AlN, cerium replacing aluminum; DD-RSH-CAM; full width at half maximum of the emission band at 300 K for electron capture at charge +1: 0.68 eV
MgBeSi2P4 (I-4), (100) surface, ending in 2 P over MgBeSi2, from the bulk band edges; r2SCAN; conduction band minimum below the vacuum level: 4.00 eV
monoclinic CuNa2F4 (P21/c, no. 14), (11-1) surface, NaF termination above F, F, NaF and 2 Cu; r2SCAN; outward relaxation of surface Na atoms relative to the slab center: -0.23 Å; outward relaxation of surface F atoms relative to the slab center: -0.04 Å
monoclinic Al2Ge2O7 (C2/c, no. 15), chlorine replacing oxygen, atomic position 4e: 0, 0.67, 0.25; HSE06 (remark: further charges may be stable); ε(+/-) − Ev: 4.15 eV; Ec − ε(+/-): 1.47 eV
α-quartz SiO2, oxygen-vacancy-assisted migration of oxygen-site fluorine, charge state +1; RPA+ on HSE06's orbitals (remark: r2SCAN's barrier changed by +0.31 eV from the smaller supercell to the larger, so it may not be converged in the cell's size; The r2SCAN search in 72 sites also met a path whose top is at only about 4.1 eV; At the highest saddle the closed shell isn't the lowest electronic state; this method missed its lab check); 3D migration barrier: 4.89 eV
orthorhombic Cr2Bi6O15 (Ccc2, no. 37), (100) surface, a half layer of O termination above O and O, from the bulk band edges; HSE06; conduction band minimum below the vacuum level: 3.99 eV
YIrO4 (P21/c), (001) surface, ending in O over Y, from the bulk band edges; HSE06; conduction band minimum below the vacuum level: 4.29 eV
monoclinic BiCa2F (P21/c, no. 14), calcium monovacancy, atomic position 4e: 0.04, 0.24, 0.38; r2SCAN+rVV10 with HSE06 band edges (remark: further charges may be stable); full width at half maximum of the emission band at 300 K for electron capture at charge -1: 0.38 eV
Cu2CdSnTe0.4S3.6 (I-42m, no. 121), random-alloy phase; r2SCAN+rVV10; mean nearest-neighbor Cu–Te bond distance: 2.57 Å; mean nearest-neighbor Cu–S bond distance: 2.30 Å; mean nearest-neighbor Cd–Te bond distance: 2.77 Å; mean nearest-neighbor Cd–S bond distance: 2.54 Å; mean nearest-neighbor Sn–Te bond distance: 2.71 Å; mean nearest-neighbor Sn–S bond distance: 2.44 Å
SrPt3Al2 (P6/mmm), (10-10) surface, ending in half a plane of SrPt over Al; r2SCAN; surface energy γ: 1.54 J/m^2
3C-SiC, fluorine diffusing interstitially, charge state -1; r2SCAN (remark: At the lowest form or the saddle a carrier is only weakly bound, and spreads over much of the supercell; At the highest saddle the closed shell isn't the lowest electronic state); 3D migration barrier: 2.77 eV
orthorhombic HgMg2S3 (Fdd2, no. 43), sulfur-on-mercury antisite; r2SCAN with HSE06 band edges (remark: further charges may be stable); unpaired-spin count for q = +2: 0.00; unpaired-spin count for q = +1: 1; unpaired-spin count for q = 0: 0.00; unpaired-spin count for q = -2: 0.00
monoclinic InCoCl6 (C2, no. 5); r2SCAN+U+rVV10; E_hull: 58 meV/atom; calculated density: 3.45 g/cm^3
cubic perovskite TiBaO3; r2SCAN; dNN(Ti–O): 2.00 Å; dNN(Ba–O): 2.82 Å
alpha-V2Zn2O7, molybdenum replacing vanadium; r2SCAN with HSE06 band edges (remark: further charges may be stable); free-to-bound emission linewidth at 300 K (hole capture in charge state 0): 0.56 eV
tetragonal Al3CuP2Se2 (P-4m2, no. 115), aluminum monovacancy, Wyckoff 2f, x = 0.5, y = 0.5, z = 0.26, most favourable chemical potentials for this defect; r2SCAN with HSE06 band edges (remark: further charges may be stable); formation energy (EF = Eg/2): 3.01 eV